Computed values

| Compound | Symmetry | Functional | Remark | Result | observed |
|---|---|---|---|---|---|
| RaPdF4 | P42/mmc | r2SCAN+rVV10 | - | net moment 0.00 μB/atom | - |
| wadeite-type potassium tetrasilicate | - | G0W0 with the Bethe-Salpeter equation (from r2SCAN) | estimated for the indirect exciton, with the direct one at 7.75 eV | theoretical optical gap by G0W0 and the Bethe-Salpeter equation 7.38 eV | - |
| CsYCdSe₃ | Cmcm, #63 | r2SCAN | - | density 4.93 g/cm³; energy above competing phases -8 meV/atom | density = 5.114 g/cm³ (orthorhombic, 153 K, calculated from X-ray cell) |
| TiGeSiO₆ | I2₁2₁2₁, #24 | HSE06 | - | theoretical least direct gap 6.06 eV; density 3.36 g/cm³ | - |
| CsVWCl₇ | P4₂/mmc, #131 | r2SCAN+rVV10 | - | largest atomic moment 2.29 μB; magnetisation 0.03 T; size of the spin polarisation at Fermi level 13 %; lead of parallel spins over the best other order -28 meV per magnetic atom | - |
| NiMn₂F₆ | P-1, #2 | r2SCAN+U | - | net moment 0.89 μB/atom | - |
| CsRb2UF7 | P4/mbm | r2SCAN | - | density 4.89 g/cm³; energy above competing phases 76 meV/atom; cohesive energy 4.69 eV/atom | - |
| BaPtAs2 | Cmcm | r2SCAN+rVV10 | - | net moment 0.00 μB/atom | - |